When a P_{Si}-Oᵢ pair in beta-silicon nitride (charge -1) is calculated with r²SCAN (remark: such values missed their lab check), the initial-state N 1s binding-energy shift from the perfect crystal (one atom 5.6 Å from the defect's centre) is -0.83 eV.
When V_{N} in hexagonal gallium nitride (charge +1) is calculated with r²SCAN (remark: such values missed their lab check), the initial-state N 1s binding-energy shift from the perfect crystal (mean over 9 atoms 3.2 Å from the defect's centre, the lower in value of 2 sorts there) is 0.51 eV and the initial-state N 1s binding-energy shift from the perfect crystal (mean over 3 atoms 3.2 Å from the defect's centre, the higher in value of 2 sorts there) is 0.56 eV.